{"formula": "FePtSb4", "sg": "P2/m", "xc": "DFT-r2SCAN", "elastic modulus c11 [GPa]": 153, "elastic modulus c12 [GPa]": 95.3, "elastic modulus c13 [GPa]": 59.4, "elastic modulus c22 [GPa]": 103, "elastic modulus c23 [GPa]": 40.2, "elastic modulus c33 [GPa]": 237}
{"formula": "DyNaTe2", "sg": "R-3m", "xc": "r2SCAN+rVV10", "ΔE(VB1–VB2) [eV]": 0.00}
{"formula": "Li2PbSiSeS3", "sg": "Cm", "xc": "DFT-HSE06", "calculated electronic band gap [eV]": 2.8}
{"formula": "K3Mg2Se6U", "sg": "C2/m", "xc": "DFT-HSE06", "calculated electronic band gap [eV]": 2.2}
{"formula": "Ba8Nb4O24Ti3", "sg": "P3m1", "xc": "r2SCAN + SOC", "SOC-induced valence-band spin splitting [meV]": 0.00, "spin-splitting energy ΔE (CB) [meV]": 0.00}
{"formula": "BaBiMgSb", "sg": "I4/mmm", "xc": "r2SCAN+rVV10", "free-carrier plasma energy without interband screening [eV]": 3.24, "minimum unscreened ħω_p over polarizations [eV]": 0.17, "lowest-energy plasmon [eV]": 1.67, "spectral width of the transmission window above the plasmon [eV]": 0.00, "solar-weighted absorptance of an optically thick sample [%]": 56, "visible light transmittance of a 10 nm film [%]": 57}
{"formula": "Y3Ru2Ga", "sg": "P4/mmm", "xc": "DFT-r2SCAN", "spectral width of the indefinite-permittivity range [eV]": 0.00, "⟨ε2^inter⟩ (800–2500 nm)": 17}
{"formula": "CaIr2La3", "sg": "Ibam", "xc": "DFT-r2SCAN", "small-sphere absorption in water over the 400–700 nm range [μm²/μm³]": 18, "small-sphere absorption in water over the 700–1350 nm range [μm²/μm³]": 7.1}
{"formula": "Ga6RuY2", "sg": "P-3m1", "xc": "DFT-r2SCAN", "intensity reflection coefficient at 450 nm [%]": 55, "intensity reflection coefficient at 550 nm [%]": 54, "intensity reflection coefficient at 633 nm [%]": 54, "intensity reflection coefficient at 650 nm [%]": 54}
{"formula": "ordered Cu3In0.5Ga0.5", "sg": "Pmm2", "xc": "DFT-r2SCAN", "intensity reflection coefficient at 450 nm [%]": 40, "intensity reflection coefficient at 550 nm [%]": 66, "intensity reflection coefficient at 633 nm [%]": 87, "intensity reflection coefficient at 650 nm [%]": 88}
{"formula": "Ir2Sc7Te2", "sg": "Imm2", "xc": "DFT-r2SCAN", "intensity reflection coefficient at 450 nm [%]": 37, "intensity reflection coefficient at 550 nm [%]": 39, "intensity reflection coefficient at 633 nm [%]": 43, "intensity reflection coefficient at 650 nm [%]": 43}
{"formula": "BrFMn", "sg": "P21/m", "xc": "r2SCAN+U+rVV10 shifted to the HSE06 gap", "direct absorption onset at α = 1 μm⁻¹ [eV]": 5.11, "calculated E_onset − Eg [eV]": 0.56, "direct absorption onset at α = 10 μm⁻¹ [eV]": 5.68, "direct absorption coefficient at 589 nm [per μm]": 0.00, "ideal solar cell efficiency for a 0.5 μm thick absorber with direct absorption only [%]": 0.0}